When the reaction Ir(CH2CHCHCH2)Cp(g) + 81/8 O2(g) → Ir(s) + 9 CO2(g) + 13/4 H2(g) + 9/4 H2O(g) is calculated with rev-vdW-DF2 (remark: this method missed its lab check, putting depositions too far uphill), the electronic reaction energy is -42.67 eV, the reaction free energy with each gas at 1 bar (200 °C) is -44.66 eV, the reaction free energy with each gas at 1 bar (300 °C) is -45.03 eV and the reaction free energy with each gas at 1 bar (400 °C) is -45.41 eV.